First-principles data

Mo₃S₄Se₄W (P3m1), 300 K by r2SCAN+rVV10 => lattice heat conductivity 47 W m⁻¹ K⁻¹, lattice thermal conductivity κ_pure of isotopically pure material 54 W m⁻¹ K⁻¹, κ_lat (grain size 100 nm) 20 W m⁻¹ K⁻¹, lattice component of thermal diffusivity 25 mm²/s, isochoric heat capacity Cv 1.89 MJ/(m³ K), specific-heat-weighted anharmonic phonon linewidth in percent of frequency 0.22
BaCaSn (P4/nmm), 600 K by r2SCAN meta-GGA => κ_lat (a axis) 1.1 W m⁻¹ K⁻¹, lattice thermal conductivity along [010] 1.1 W m⁻¹ K⁻¹, lattice part of the thermal conductivity along c 0.86 W m⁻¹ K⁻¹
VSiF6 (R-3), at 600 K by r2SCAN+U => lattice heat conductivity 4.0 W m⁻¹ K⁻¹, lattice thermal conductivity κ_pure of isotopically pure material 4.0 W m⁻¹ K⁻¹, κ_lat (grain size 100 nm) 3.3 W m⁻¹ K⁻¹, lattice component of thermal diffusivity 1.2 mm²/s, isochoric heat capacity Cv 3.30 MJ/(m³ K), specific-heat-weighted anharmonic phonon linewidth in percent of frequency 3.6
olivine-type Cl₄Na₂Zn, 300 K by r2SCAN meta-GGA => κ_lat (a axis) 0.75 W m⁻¹ K⁻¹, lattice thermal conductivity along [010] 0.99 W m⁻¹ K⁻¹, lattice part of the thermal conductivity along c 1.3 W m⁻¹ K⁻¹
BaMn(SO4)2 (R-3), at 300 K by r2SCAN+U => lattice heat conductivity 2.1 W m⁻¹ K⁻¹, lattice thermal conductivity κ_pure of isotopically pure material 2.1 W m⁻¹ K⁻¹, κ_lat (grain size 100 nm) 1.7 W m⁻¹ K⁻¹, lattice component of thermal diffusivity 0.98 mm²/s, isochoric heat capacity Cv 2.11 MJ/(m³ K), specific-heat-weighted anharmonic phonon linewidth in percent of frequency 3.1
Bi2Si3O9 (P63/m), at 300 K by r2SCAN meta-GGA => lattice heat conductivity 2.7 W m⁻¹ K⁻¹, lattice thermal conductivity κ_pure of isotopically pure material 2.7 W m⁻¹ K⁻¹, κ_lat (grain size 100 nm) 1.8 W m⁻¹ K⁻¹, lattice component of thermal diffusivity 1.3 mm²/s, isochoric heat capacity Cv 2.04 MJ/(m³ K), specific-heat-weighted anharmonic phonon linewidth in percent of frequency 2.3
BiGa2Se4 (P4/nnc), at 600 K by r2SCAN+rVV10 => κ_lat (a axis) 1.1 W m⁻¹ K⁻¹, lattice thermal conductivity along [010] 1.1 W m⁻¹ K⁻¹, lattice part of the thermal conductivity along c 2.4 W m⁻¹ K⁻¹
Ho2O2S (P-3m1), at 300 K by r2SCAN meta-GGA => κ_lat (a axis) 18 W m⁻¹ K⁻¹, lattice thermal conductivity along [010] 18 W m⁻¹ K⁻¹, lattice part of the thermal conductivity along c 12 W m⁻¹ K⁻¹